[HSE12s] Ga₂CdZnBa (#44): calculated E_g = 0.0 eV